* Rb₂AsPS₄ (#1): rev-vdW-DF2 (remark: doubtful: it includes the strain energy of another functional's geometry) energy relative to the composition-weighted average of RbAsS₂ and RbPS₂ in their Cc forms -2.855 meV per atom